First-principles data

According to r²SCAN, SrCuAs$_2$ (#129) has a real part of the dielectric function at 633 nm of -3.2 and an ε$_2$ at 633 nm of 2.0. At the r²SCAN level, beta-Cd$_3$TeO$_6$ shows a B$_0$ of 126 GPa. At the r²SCAN level, BaCoSi2 (Pmmn) shows a Co–Si nearest-neighbor distance of 2.32 angstrom and a Ba–Si nearest-neighbor distance of 3.29 angstrom. At the HSE level, C$_{10}$H$_{15}$As$_5$Cu$_2$FeI$_2$ (#2) shows a calculated electronic band gap of 2.56 eV. According to r²SCAN+U, NdMnO$_4$ (#141) has an n-type DOS effective mass of 10 mₑ, an effective density of states for electrons at T = 300 K of 8.3e+20 cm^-3, a ΔE to next CB (same spin) of 0.33 eV, a m$_h$* of 3.7 mₑ, a valence-band density-of-states effective mass of 8.0 mₑ and a hole effective density of states (Nv) at 300 K of 5.6e+20 cm^-3. At the r²SCAN level, Ti$_{12}$GaSn$_3$ (#47) shows a Ti–Ti nearest-neighbor distance of 2.47 angstrom, a Ti–Ga nearest-neighbor distance of 2.84 angstrom and a Ti–Sn nearest-neighbor distance of 2.90 angstrom. According to r²SCAN, LaRuIrGa2 (I-4m2) has a number of 5d electrons per lanthanum atom in filled states of 1.9, an occupied La 5d band center relative to the Fermi level of -2.90 eV, a number of 4f electrons per lanthanum atom in filled states of 0.2, an occupied La 4f band center relative to the Fermi level of -1.81 eV, a number of 4d electrons per ruthenium atom in filled states of 7.5 and an occupied Ru 4d band center relative to the Fermi level of -1.86 eV. At the r²SCAN+rVV10 level, CH$_3$O$_3$ (#14) shows a calculated direct band gap of 3.82 eV. At the r²SCAN level, Ag5(AsO4)Se (P4/nmm) shows a m$_e$* of 0.23 mₑ. At the r²SCAN+rVV10 level, K$_3$La$_2$AcSe$_6$ (#12) shows a V/N of 32.5 Å³ per atom. At the r²SCAN level, CaLaPdZn (#38) shows an imaginary part of the interband dielectric function at 0.5 eV of 95, an imaginary part of the interband dielectric function at 0.75 eV of 71, an imaginary part of the interband dielectric function at 1 eV of 40, an imaginary part of the interband dielectric function at 1.25 eV of 26, an imaginary part of the interband dielectric function at 1.5 eV of 18 and an imaginary part of the interband dielectric function at 2 eV of 12. At the r²SCAN+rVV10 level, Rb$_3$LaSm$_2$Te$_6$ (#12) shows a V/N of 38.8 Å³ per atom.